Computed values

We ran r²SCAN on the (110) face of cubic PtAsP (space group P213, No. 198) and found that its surface energy σ is 1.67 J/m2.